Calculated properties

| Crystal | Space group | Theory | Result |
|---|---|---|---|
| RbAuGeS₃ | C2/m | r²SCAN+rVV10 | hole effective mass along the b axis 0.75 m_e; effective mass of holes at 11° to the a-axis 1.3 m_e; valence-band hole effective mass at an angle of 11° to the reciprocal axis c* 2.6 m_e |
| Na₂HgMnI₆ | R3 | r²SCAN+U+rVV10 | m_h (∥ ab) 2.3 m_e; hole mass parallel to the c-axis 15 m_e |
| NaMgBi | P4/nmm | r²SCAN+rVV10 | m_h (∥ ab) 0.27 m_e; hole mass parallel to the c-axis 1.4 m_e |
| InAs₃O₉ | Cc | r2SCAN | effective mass of holes at 18° to the a-axis 2.2 m_e; hole effective mass along the b axis 7.0 m_e; valence-band hole effective mass at an angle of 18° to the reciprocal axis c* 8.4 m_e |
| C₁₀H₁₃NO₃ | P1̄ | r²SCAN+rVV10 | m_h* (15° from b) 4.0 m_e; valence-band hole effective mass at an angle of 16° to the reciprocal axis c* 10 m_e; m* of holes at 9° from the normal to (100) 23 m_e |
| V(OH)F | P212121 | r²SCAN+U | hole mass parallel to the c-axis 21 m_e |
| SrFe4O8 | P-1 | r²SCAN+U | effective mass of holes in the a direction 0.86 m_e; hole mass 19° off the (010) normal 16 m_e; effective mass of holes in a direction inclined at 15° to [11̄1̄] 27 m_e |
| Ca6N3HCl2 | P-3m1 | r2SCAN | m_h (∥ ab) 4.5 m_e |
| Cs₃CuMn₂Cl₉ | C2/m | r²SCAN+U+rVV10 | effective mass of holes in a direction inclined at 2° to [101̄] 0.78 m_e; effective mass of holes in a direction inclined at 18° to [101] 3.2 m_e; hole effective mass along the b axis 4.9 m_e |
| Pb₃(AsO₄)₂ | P2₁/c | r2SCAN | hole effective mass along the b axis 1.2 m_e; effective mass of holes in the a direction 2.7 m_e |
| NaSrSmCl₆ | P3̄1c | r²SCAN+rVV10 | m_h (∥ ab) 14 m_e; hole mass parallel to the c-axis 1.6 m_e |
| AgZrF5 | Immm | r2SCAN | hole mass parallel to the c-axis 1.2 m_e; effective mass of holes in the a direction 9.0 m_e; hole effective mass along the b axis 39 m_e |
| NiMn₂Cl₆ | C2/m | r²SCAN+U+rVV10 | hole effective mass along the b axis 1.6 m_e; hole mass parallel to the c-axis 9.1 m_e |
| C4H20N18O2 | P-1 | r²SCAN+rVV10 | effective mass of holes in a direction inclined at 14° to [011̄] 2.9 m_e; m* of holes at 11° from the normal to (100) 7.1 m_e; effective mass of holes in a direction inclined at 17° to [011] 17 m_e |
| Li₃GdI₂Br₄ | C2 | r²SCAN+rVV10 | effective mass of holes in the [101] direction 0.38 m_e; effective mass of holes in the [101̄] direction 2.2 m_e; hole effective mass along the b axis 5.9 m_e |
| FrS₂AtO₈ | C2/m | r2SCAN | hole effective mass along the b axis 3.3 m_e; hole mass parallel to the c-axis 35 m_e; hole effective mass perpendicular to the bc plane 43 m_e |
| MgMnGaO₄ | P4₁22 | r²SCAN+U | m_h (∥ ab) 30 m_e; hole mass parallel to the c-axis 4.9 m_e |
| TlZnPO₄ | P2₁ | r2SCAN | hole effective mass along the b axis 2.6 m_e; hole eff. mass (6° from c) 10 m_e; m* of holes at 6° from the normal to (100) 20 m_e |
| BiNi₂BP₂O₁₀ | P2₁/m | r²SCAN+U | effective mass of holes at 6° to the a-axis 7.5 m_e; valence-band hole effective mass at an angle of 6° to the reciprocal axis c* 14 m_e; hole effective mass along the b axis 15 m_e |
| C16H15N3O5 | P-1 | r²SCAN+rVV10 | effective mass of holes in a direction inclined at 6° to [11̄0] 4.5 m_e; effective mass of holes in a direction inclined at 6° to [110] 17 m_e |
| FeUO₄ | Pca2₁ | r²SCAN+U | effective mass of holes in the a direction 10 m_e; hole mass parallel to the c-axis 12 m_e |
| rutile-type PdF₂ | P4₂/mnm | r2SCAN | m_h (∥ ab) 2.7 m_e; hole mass parallel to the c-axis 1.4 m_e |
| K₃LuP₂ | Ibam | r²SCAN+rVV10 | hole mass parallel to the c-axis 0.54 m_e; effective mass of holes in the a direction 2.0 m_e; hole effective mass along the b axis 15 m_e |
| SrCu2Te2 | P-3m1 | r²SCAN+rVV10 | m_h (∥ ab) 0.31 m_e; hole mass parallel to the c-axis 0.82 m_e |
| ZnCrTeO₆ | P3̄1c | r2SCAN | m_h (∥ ab) 3.7 m_e; hole mass parallel to the c-axis 4.3 m_e |
| HgGaSBr | P3m1 | r²SCAN+rVV10 | m_h (∥ ab) 0.50 m_e; hole mass parallel to the c-axis 1.3 m_e |
| Rb₂CeSc₂S₆ | C2/m | r²SCAN+rVV10 | effective mass of holes in the a direction 0.77 m_e; hole effective mass along the b axis 1.1 m_e |
| C₇H₁₂N₂O₆ | P2₁ | r²SCAN+rVV10 | effective mass of holes in the a direction 1.2 m_e; hole effective mass along the b axis 35 m_e |
| 2H delafossite CuGaO₂ | - | r2SCAN | m_h (∥ ab) 2.4 m_e; hole mass parallel to the c-axis 5.8 m_e |
| Hf₂Ni₂GaBi | I4̄2d | r2SCAN | m_h (∥ ab) 0.77 m_e; hole mass parallel to the c-axis 0.76 m_e |
| Cs3K(SeO3)2 | P-3m1 | r2SCAN | m_h (∥ ab) 19 m_e; hole mass parallel to the c-axis 3.5 m_e |
| CaFe3Si4O12 | C2 | r²SCAN+U | hole mass parallel to the c-axis 12 m_e |